[ωB97X-D3(BJ)] gaseous GaCl(NMe3)⁺, doublet, cation of: chloro(trimethylamine)gallium: q_Hirshfeld(Ga) = 0.57 e, q_Hirshfeld(Cl) = -0.11 e, Hirshfeld charge on the trimethylamine ligand = 0.54 e, net Hirshfeld spin population at the Ga site = 0.70, net Hirshfeld spin population at the Cl site = 0.14, Hirshfeld spin population on the trimethylamine ligand = 0.17
[ωB97X-D3(BJ)] gaseous GaH2(OMe), name: dihydrido(methoxo)gallium: q_Hirshfeld(Ga) = 0.49 e, charge from Hirshfeld population analysis on each terminal H bound to the central Ga = -0.12 e, sum of Hirshfeld atomic charges over the OCH3 ligand = -0.27 e
[ωB97X-D3(BJ)] gaseous Ga(NHMe)3⁺, doublet, cation of: tris(methylamido)gallium: q_Hirshfeld(Ga) = 0.65 e, least positive Hirshfeld charge on one methylamido ligand = -0.04 e, most positive Hirshfeld charge on one methylamido ligand = 0.43 e, net Hirshfeld spin population at the Ga site = 0.02, lowest Hirshfeld spin population on one methylamido ligand = 0.03, highest Hirshfeld spin population on one methylamido ligand = 0.93
[ωB97X-D3(BJ)] gaseous GaMe2(SiMe3), name: dimethyl(trimethylsilyl)gallium: q_Hirshfeld(Ga) = 0.40 e, charge per CH3 ligand (Hirshfeld) = -0.18 e, Hirshfeld charge on the trimethylsilyl ligand = -0.05 e
[ωB97X-D3(BJ)] gaseous GaBr3(py)⁺, doublet, cation of: tribromo(pyridine)gallium: q_Hirshfeld(Ga) = 0.43 e, Hirshfeld q_min(Br) = -0.08 e, most positive bromine Hirshfeld atomic charge = 0.08 e, Hirshfeld charge on the pyridine ligand = 0.49 e, net Hirshfeld spin population at the Ga site = 0.01, lowest Hirshfeld spin population among the bromine atoms = 0.00
[ωB97X-D3(BJ)] gaseous GaH2, name: gallium dihydride: q_Hirshfeld(Ga) = 0.25 e, Hirshfeld net atomic charge on each hydrogen = -0.13 e, net Hirshfeld spin population at the Ga site = 0.80, Hirshfeld N_α − N_β for each H atom = 0.10
[ωB97X-D3(BJ)] gaseous GaF(NH2)⁻, singlet, anion of: amidofluorogallium: q_Hirshfeld(Ga) = -0.16 e, q_Hirshfeld(F) = -0.46 e, Hirshfeld partial charge on the amido ligand = -0.39 e
[ωB97X-D3(BJ)] gaseous GaH(NH2)2, name: diamidohydridogallium: q_Hirshfeld(Ga) = 0.48 e, Hirshfeld charge of the lone H atom attached to the central Ga atom = -0.12 e, Hirshfeld partial charge of each amido group = -0.18 e
[ωB97X-D3(BJ)] gaseous GaMe2F, name: fluorodimethylgallium: q_Hirshfeld(Ga) = 0.59 e, charge per CH3 ligand (Hirshfeld) = -0.13 e, q_Hirshfeld(F) = -0.34 e
[ωB97X-D3(BJ)] gaseous GaMeCl, name: chloro(methyl)gallium: q_Hirshfeld(Ga) = 0.36 e, Hirshfeld charge of the methyl ligand = -0.10 e, q_Hirshfeld(Cl) = -0.26 e, net Hirshfeld spin population at the Ga site = 0.69, net Hirshfeld spin population (α − β) on Me = 0.21, net Hirshfeld spin population at the Cl site = 0.10
[ωB97X-D3(BJ)] gaseous GaOCl⁻, doublet, anion of: chlorooxogallium: q_Hirshfeld(Ga) = 0.08 e, q_Hirshfeld(O) = -0.65 e, q_Hirshfeld(Cl) = -0.43 e, net Hirshfeld spin population at the Ga site = 0.57, net Hirshfeld spin population at the O site = 0.30, net Hirshfeld spin population at the Cl site = 0.13
[ωB97X-D3(BJ)] gaseous GaMe(SMe)⁺, singlet, cation of: (methanethiolato)(methyl)gallium: q_Hirshfeld(Ga) = 0.77 e, Hirshfeld charge of the methyl ligand = 0.08 e, Hirshfeld charge on the methanethiolato ligand = 0.15 e